[HSE06] zinc-blende SiGe, germanium–silicon divacancy (V(Ge)–V(Si)), ordered alloy, lowest-energy configuration for each charge state (remark: the spin is unsure; it may have changed its form; not checked against measurements): formation energy shift for q = -1 at EF = EV under -2% in-plane biaxial strain on (001), energetically preferred orientation = -1059 meV, formation energy at -1% strain under [110] uniaxial stress relative to the unstrained crystal, charge state -1, energetically most favourable orientation, Fermi level at the valence band maximum = -437 meV
[HSE06] cubic boron nitride, oxygen–vacancy defect pair (O(N)–V(B)), lowest-energy configuration for each charge state (remark: it may have changed its form; not checked against measurements): formation energy shift for q = -1 at EF = EV under -2% in-plane biaxial strain on (001), energetically preferred orientation = -153 meV
[HSE06] c-silicon, substitutional palladium, lowest-energy configuration for each charge state (remark: a charge isn't stable at this strain): formation energy shift for q = +2 at EF = EV under -2% in-plane biaxial strain on (001), energetically preferred orientation = 151 meV, formation energy shift for q = +2 at EF = EV under +2% in-plane biaxial strain on (001), energetically preferred orientation = 304 meV, formation energy at -1% strain under [110] uniaxial stress relative to the unstrained crystal, charge state +2, energetically most favourable orientation, Fermi level at the valence band maximum = 143 meV, formation energy at +1% strain under [110] uniaxial stress relative to the unstrained crystal, charge state +2, energetically most favourable orientation, Fermi level at the valence band maximum = 75 meV
[HSE06] zinc-blende GaAs (F-43m), vacancy of As, in its lowest form at each charge (remark: a charge isn't stable at this strain): formation energy shift for q = +3 at EF = EV under -2% in-plane biaxial strain on (001), energetically preferred orientation = 468 meV, formation energy at -1% strain under [110] uniaxial stress relative to the unstrained crystal, charge state +3, energetically most favourable orientation, Fermi level at the valence band maximum = 238 meV
[HSE06] 3C-silicon carbide, boron–boron defect pair (B(Si)–B(Si)), lowest-energy configuration for each charge state (remark: a charge isn't stable at this strain; not checked against measurements): formation energy shift for q = -1 at EF = EV under -2% in-plane biaxial strain on (001), energetically preferred orientation = -538 meV
[HSE06] zinc-blende gallium phosphide, interstitial hydrogen, lowest-energy configuration for each charge state (remark: it may have changed its form; not checked against measurements): formation energy shift for q = +1 at EF = EV under -2% in-plane biaxial strain on (001), energetically preferred orientation = 208 meV
[HSE06] zinc-blende InP (F-43m), interstitial P, in its lowest form at each charge (remark: a charge isn't stable at this strain): E_f(ε) − E_f(0) for charge state q = 0, biaxial strain ε = -2% in the (001) plane, most favorable orientation = 128 meV
[HSE06] cubic aluminum arsenide, aluminum-site vacancy, lowest-energy configuration for each charge state (remark: the spin is unsure; it may have changed its form; not checked against measurements): formation energy shift for q = -1 at EF = EV under -2% in-plane biaxial strain on (001), energetically preferred orientation = -297 meV